Simulation summary

- amorphous Al2O3 with 7.2 OH per nm², carrying the product of Mo(cht)(CO)3 → Mo(cht)(CO)2* + CO, reaction Mo(cht)(CO)2* + H2 → MoH(CO)2(cht·H)*, lateral cell area 1.11 nm², under 10 Pa of gas: transition-state theory on optB88-vdW//r2SCAN+rVV10 (remark: not checked against measurements; a higher saddle may lie on the way; one patch of a glass that a learned potential made; the product can fall back, so it assumes a further step that takes 1 s; the slab has a lower form; with estimated vibrations) log10 of the net rate per site in s⁻¹ at 150 °C, ignoring competing reactions -17.7, log10 of the net rate per site in s⁻¹ at 250 °C, ignoring competing reactions -16.3, log10 of the net rate per site in s⁻¹ at 350 °C, ignoring competing reactions -15.3, log10 of the net rate per site in s⁻¹ at 450 °C, ignoring competing reactions -14.6
- a-Si3N4 with 4.3 NH2/nm² and 4.3 NH/nm², reaction N-H* + MoCl5 → N-MoCl4* + HCl at a full inhibitor layer of acetylacetone (enol) (bound by Hacac + NH2* → C5H7O2* + NH3; 3.4 per nm²), less one molecule per cell,, lateral cell area 1.16 nm², under 10 Pa of gas: transition-state theory on r2SCAN+rVV10 (remark: not checked against measurements; from a constrained structure, not a true saddle; its edge-sharing tetrahedra may be unusually reactive; one patch of a glass that a learned potential made; the slab has a lower form; the true top may be higher; with estimated vibrations) log10 of the net rate per site in s⁻¹ at 250 °C, ignoring competing reactions -3.8, log10 of the net rate per site in s⁻¹ at 400 °C, ignoring competing reactions -3.4, log10 of the net rate per site in s⁻¹ at 550 °C, ignoring competing reactions -3.1
- amorphous SiO2 with 4.1 OH per nm², reaction [C4H9O3P]H* + Ru(EtCp)2 → [C4H9O3P]Ru(EtCp)* + EtCpH (Ru(EtCp)2 = bis(ethylcyclopentadienyl)ruthenium) at a full inhibitor layer of butylphosphonic acid (bound by BuPO3H2 + OH* → PC4H10O3* + H2O; 3.4 per nm²), 1.45 nm² cell, gas at 10 Pa: transition-state theory on optB88-vdW//r2SCAN+rVV10 (remark: not checked against measurements; an upper limit; assumes that the by-product leaves freely; from a constrained structure, not a true saddle; one patch of a glass that a learned potential made; the final products' energy is unknown; the slab has a lower form; with estimated vibrations) log10 of the net rate per site in s⁻¹ at 150 °C, ignoring competing reactions -24.9, log10 of the net rate per site in s⁻¹ at 250 °C, ignoring competing reactions -20.8, log10 of the net rate per site in s⁻¹ at 350 °C, ignoring competing reactions -18.0
- bare (110) face of molybdenum, reaction MoO2Cl2 → MoO2Cl* + Cl* at a full inhibitor layer of butanal (bound by butanal → C4H7O* + ½ H2; 5.9 per nm²), less one molecule per cell,, lateral cell area 1.54 nm², under 10 Pa of gas: transition-state theory on optB88-vdW//r2SCAN+rVV10 (remark: not checked against measurements; from a constrained structure, not a true saddle; the adsorbed precursor is ionized, so this holds only at about one per cell; the product can fall back, so it assumes a further step that takes 1 s; the top may be a constrained point on the way into the layer; with estimated vibrations) log10 of the net rate per site in s⁻¹ at 250 °C, ignoring competing reactions -4.1, log10 of the net rate per site in s⁻¹ at 400 °C, ignoring competing reactions -6.4, log10 of the net rate per site in s⁻¹ at 550 °C, ignoring competing reactions -7.8
- bare (0001) face of ruthenium, reaction Ru(EtCp)(dmpd) → C14H19Ru* + H* (by C-H scission; Ru(EtCp)(dmpd) = (2,4-dimethylpentadienyl)(ethylcyclopentadienyl)ruthenium) at a full inhibitor layer of 3-hexyne (bound by hexyne → C6H9* + ½ H2; 3.2 per nm²), lateral cell area 1.57 nm², under 10 Pa of gas: transition-state theory on r2SCAN+rVV10 (remark: not checked against measurements; a product has no bond to the surface, and might desorb; assumes that the H is carried off; with estimated vibrations) log10 of the net rate per site in s⁻¹ at 150 °C, ignoring competing reactions -17.2, log10 of the net rate per site in s⁻¹ at 250 °C, ignoring competing reactions -14.1, log10 of the net rate per site in s⁻¹ at 350 °C, ignoring competing reactions -12.0
- bare (110) face of tungsten, reaction Mo(NtBu)2(NMe2)2 → Mo(NtBu)(NMe2)2* + NtBu* (Mo(NtBu)2(NMe2)2 = bis(tert-butylimido)bis(dimethylamido)molybdenum) at a full inhibitor layer of butanal (bound by butanal → C4H7O* + ½ H2; 4.0 per nm²), less one molecule per cell,, lateral cell area 1.48 nm², under 10 Pa of gas: transition-state theory on rev-vdW-DF2//r2SCAN+rVV10 (remark: not checked against measurements; a product has no bond to the surface, and might desorb; an unconfirmed saddle; its electronic state is in doubt; the product can fall back, so it assumes a further step that takes 1 s; with estimated vibrations) log10 of the net rate per site in s⁻¹ at 150 °C, ignoring competing reactions -25.5, log10 of the net rate per site in s⁻¹ at 250 °C, ignoring competing reactions -22.8, log10 of the net rate per site in s⁻¹ at 350 °C, ignoring competing reactions -22.2
- Si(100)-(2×1), with one H on each dimer atom, carrying the product of Mo(CO)6 → Mo(CO)5* + CO, reaction Mo(CO)5* + H2 → Mo(CO)4(H2)* + CO, lateral cell area 1.18 nm², under 10 Pa of gas: transition-state theory on r2SCAN+rVV10 (remark: not checked against measurements; a lower path may exist; the ligand could probably leave far faster unaided) log10 of the net rate per site in s⁻¹ at 150 °C, ignoring competing reactions -13.2, log10 of the net rate per site in s⁻¹ at 250 °C, ignoring competing reactions -9.7, log10 of the net rate per site in s⁻¹ at 350 °C, ignoring competing reactions -7.3, log10 of the net rate per site in s⁻¹ at 450 °C, ignoring competing reactions -5.6
- amorphous HfO2 with 6.7 OH per nm², reaction O-H* + HfI4 → O-HfI3* + HI at a full inhibitor layer of (dimethylamino)trimethylsilane (bound by SiMe3(NMe2) + H* → SiC3H9* + C2H7N; 2.5 per nm²), 1.19 nm² cell, gas at 10 Pa: transition-state theory on rev-vdW-DF2//r2SCAN+rVV10 (remark: not checked against measurements; one patch of a glass that a learned potential made; with estimated vibrations) log10 of the net rate per site in s⁻¹ at 150 °C, ignoring competing reactions -11.6, log10 of the net rate per site in s⁻¹ at 250 °C, ignoring competing reactions -9.8, log10 of the net rate per site in s⁻¹ at 350 °C, ignoring competing reactions -8.6
- bare (100) face of TiN, reaction [C6H18NSi2]* + Ru(EtCp)2 → EtCp* + [C6H18NSi2]Ru(EtCp)* (Ru(EtCp)2 = bis(ethylcyclopentadienyl)ruthenium) at a full inhibitor layer of hexamethyldisilazane (bound by SiMe3(NHSiMe3) → Si2C6H18N* + ½ H2; 1.7 per nm²), less one molecule per cell,, lateral cell area 1.78 nm², under 10 Pa of gas: transition-state theory on rev-vdW-DF2//r2SCAN+rVV10 (remark: not checked against measurements; from a constrained structure, not a true saddle; its electronic state is in doubt; the final products' energy is unknown; with estimated vibrations) log10 of the net rate per site in s⁻¹ at 150 °C, ignoring competing reactions -28.0, log10 of the net rate per site in s⁻¹ at 250 °C, ignoring competing reactions -22.8, log10 of the net rate per site in s⁻¹ at 350 °C, ignoring competing reactions -19.3
- bare (111) face of copper, reaction HfCl4 → HfCl3* + Cl* at a full inhibitor layer of ethanethiol (bound by EtSH → C2H5S* + ½ H2; 6.1 per nm²), lateral cell area 1.48 nm², under 10 Pa of gas: transition-state theory on r2SCAN+rVV10 (remark: not checked against measurements; a product has no bond to the surface, and might desorb; from a constrained structure, not a true saddle; includes a rearrangement of the surface; the inhibitors move aside, over an unknown barrier; the product can fall back, so it assumes a further step that takes 1 s; with estimated vibrations) log10 of the net rate per site in s⁻¹ at 150 °C, ignoring competing reactions -13.5, log10 of the net rate per site in s⁻¹ at 250 °C, ignoring competing reactions -13.3, log10 of the net rate per site in s⁻¹ at 350 °C, ignoring competing reactions -13.1